Calculated properties

reaction AlH2(acac)* → AlH(acac)* + H* on Al/Cu-terminated θ-CuAl2(101), acac: acetylacetonate
functional: harmonic transition-state theory on optB88-vdW//rev-vdW-DF2
remark: the same calculation in rev-vdW-DF2 missed its lab check on barriers; the surface itself rearranges
log10 k<sub>f</sub>(200 °C) in s⁻¹: 10.7
log10 k<sub>f</sub>(300 °C) in s⁻¹: 11.0
log10 k<sub>f</sub>(400 °C) in s⁻¹: 11.3
log10 of the reverse rate constant in s⁻¹ at 300 °C, per site at unit coverages: 8.5
log10 of the reactive sticking coefficient at 300 °C: 0.0

breakdown of the cyclopentadienyl complex Al(N(CH<sub>3</sub>)<sub>2</sub>)2(Cp) into Al(N(CH<sub>3</sub>)<sub>2</sub>)(Cp) and N(CH<sub>3</sub>)<sub>2</sub> (all adsorbed) on the aluminum/iridium-terminated (110) face of IrAl
functional: harmonic transition-state theory on rev-vdW-DF2
remark: this method missed its lab check on barriers; an adsorbate's ring lies on the surface, and has nearly left its metal
log10 k<sub>f</sub>(200 °C) in s⁻¹: 1.8
log10 k<sub>f</sub>(300 °C) in s⁻¹: 3.8
log10 k<sub>f</sub>(400 °C) in s⁻¹: 5.2
log10 of the reverse rate constant in s⁻¹ at 300 °C, per site at unit coverages: 3.5

reaction Cu(hfac)(vtms)* → Cu(hfac)* + vtms* on Al/Cu-terminated η2-CuAl(001) (axes b < c < a), hfac: hexafluoroacetylacetonate, vtms: vinyltrimethylsilane, SiC5H12
functional: harmonic transition-state theory on r2SCAN+rVV10//rev-vdW-DF2
remark: the same calculation in rev-vdW-DF2 missed its lab check on barriers; it probably has a faster way to split; only an estimate, as no saddle converged
log10 k<sub>f</sub>(200 °C) in s⁻¹: 6.2
log10 k<sub>f</sub>(300 °C) in s⁻¹: 7.5
log10 k<sub>f</sub>(400 °C) in s⁻¹: 8.3
log10 of the reverse rate constant in s⁻¹ at 300 °C, per site at unit coverages: 3.6
log10 of the reactive sticking coefficient at 300 °C: 0.0

reaction Co(Me-amd)2* → Co(Me-amd)* + Me-amd* on Si-terminated CoSi2(111) precovered with 8.1 Cl per nm², 1.49 nm² cell, Me-amd: N,N'-dimethylacetamidinate
functional: harmonic transition-state theory on RPBE//rev-vdW-DF2
remark: the surface itself rearranges; includes a transfer of charge that depends on the cell, and is probably overstated; the layer rearranges into a higher form than its reference, and a lower one may exist; only an estimate, as no saddle converged; may be too fast, as any rise to the separated fragments isn't counted
log10 k<sub>f</sub>(200 °C) in s⁻¹: -39.2
log10 k<sub>f</sub>(300 °C) in s⁻¹: -30.6
log10 k<sub>f</sub>(400 °C) in s⁻¹: -24.5

surface dissociation of adsorbed O<sub>2</sub> to 2 adsorbed O atoms on the aluminum-terminated (100) facet of NiAl
functional: harmonic transition-state theory on RPBE//rev-vdW-DF2
remark: the path may rise further; it probably has a faster way to split; only an estimate, as no saddle converged
log10 k<sub>f</sub>(200 °C) in s⁻¹: 12.0
log10 k<sub>f</sub>(300 °C) in s⁻¹: 12.1
log10 k<sub>f</sub>(400 °C) in s⁻¹: 12.1
log10 of the reverse rate constant in s⁻¹ at 300 °C, per site at unit coverages: -25.8
log10 of the reactive sticking coefficient at 300 °C: 0.0

the reaction CH3CH(CH2)CH3* → CH3C(CH2)CH3* + H* on Al/Ru-terminated RuAl(110)
functional: harmonic transition-state theory on r2SCAN+rVV10//rev-vdW-DF2
remark: the same calculation in rev-vdW-DF2 missed its lab check on barriers; the slab's lower magnetic state isn't used
log10 k<sub>f</sub>(200 °C) in s⁻¹: 12.9
log10 k<sub>f</sub>(300 °C) in s⁻¹: 13.0
log10 k<sub>f</sub>(400 °C) in s⁻¹: 13.0
log10 of the reverse rate constant in s⁻¹ at 300 °C, per site at unit coverages: 8.1

the reaction RuCl2(CO)3* → RuCl2(CO)2* + CO* on Ru(0001) precovered with 7.9 NH per nm², 1.02 nm² cell
functional: harmonic transition-state theory on r2SCAN+rVV10//rev-vdW-DF2
remark: the same calculation in rev-vdW-DF2 missed its lab check on clean surfaces' barriers; the layer rearranges into a higher form than its reference, and a lower one may exist; the barrier may be too high, as the path starts above the reactants' lowest state; may be too fast, as any rise to the separated fragments isn't counted
log10 k<sub>f</sub>(200 °C) in s⁻¹: 8.7
log10 k<sub>f</sub>(300 °C) in s⁻¹: 9.4
log10 k<sub>f</sub>(400 °C) in s⁻¹: 9.9

formation of Ta(CH<sub>3</sub>OH)(CH<sub>3</sub>O)<sub>3</sub>N* from Ta(CH<sub>3</sub>O)<sub>4</sub>(NH)* on the N-terminated (10-11) facet of ε-phase TaN
functional: harmonic transition-state theory on optB88-vdW//rev-vdW-DF2
remark: the same calculation in rev-vdW-DF2 missed its lab check on barriers
log10 k<sub>f</sub>(200 °C) in s⁻¹: 1.4
log10 k<sub>f</sub>(300 °C) in s⁻¹: 3.6
log10 k<sub>f</sub>(400 °C) in s⁻¹: 5.2
log10 of the reverse rate coefficient in s⁻¹ at 300 °C: 7.4

dissociation of adsorbed Si<sub>2</sub>H<sub>6</sub> into adsorbed SiH<sub>3</sub>SiH<sub>2</sub> and adsorbed H on the Si-terminated (011) surface of PtSi (b < a < c setting) precovered with 6.3 Cl per nm², 1.58 nm² cell
functional: harmonic transition-state theory on optB88-vdW//rev-vdW-DF2
remark: the same calculation in rev-vdW-DF2 missed its lab check on clean surfaces' barriers
log10 k<sub>f</sub>(200 °C) in s⁻¹: 5.0
log10 k<sub>f</sub>(300 °C) in s⁻¹: 6.0
log10 k<sub>f</sub>(400 °C) in s⁻¹: 6.7
log10 of the reactive sticking coefficient at 300 °C, neglecting site blocking by the layer: -6.2

Al(CH<sub>3</sub>)<sub>3</sub>Cl* dissociation into Al(CH<sub>3</sub>)<sub>2</sub>Cl* and CH<sub>3</sub>* on Ni(111)
functional: harmonic transition-state theory on r2SCAN+rVV10//rev-vdW-DF2
remark: the same calculation in rev-vdW-DF2 missed its lab check on barriers; a bond is so stretched that an adsorbate may be little more than its pieces; only an estimate, as no saddle converged
log10 k<sub>f</sub>(200 °C) in s⁻¹: 12.6
log10 k<sub>f</sub>(300 °C) in s⁻¹: 12.6
log10 k<sub>f</sub>(400 °C) in s⁻¹: 12.6

the reaction Al(C2H5)2* + NiCl2* → Al(C2H5)2Cl* + NiCl* on Al-terminated Ni2Al3(10-11)
functional: harmonic transition-state theory on RPBE//rev-vdW-DF2
remark: the saddle is only one stage's, and another may be higher; DFT didn't follow the whole path
log10(k<sub>f</sub>/s⁻¹) at 200 °C, per site at unit coverages: 8.3
log10(k<sub>f</sub>/s⁻¹) at 300 °C, per site at unit coverages: 9.1
log10(k<sub>f</sub>/s⁻¹) at 400 °C, per site at unit coverages: 9.8
log10 of the reverse rate constant in s⁻¹ at 300 °C, per site at unit coverages: 7.7

elementary step Si<sub>2</sub>Cl<sub>6</sub>* → SiCl<sub>2</sub>SiCl<sub>3</sub>* + Cl* on the Si termination of NbSi<sub>2</sub>(10-12) at 5.2 nm⁻² I precoverage, 1.53 nm² cell
functional: harmonic transition-state theory on r2SCAN+rVV10//rev-vdW-DF2
remark: the same calculation in rev-vdW-DF2 missed its lab check on clean surfaces' barriers; DFT didn't follow the whole path; may be too fast, as any rise to the separated fragments isn't counted
log10 k<sub>f</sub>(200 °C) in s⁻¹: -2.4
log10 k<sub>f</sub>(300 °C) in s⁻¹: 0.1
log10 k<sub>f</sub>(400 °C) in s⁻¹: 1.8
log10 of the reactive sticking coefficient at 300 °C, neglecting site blocking by the layer: -12.0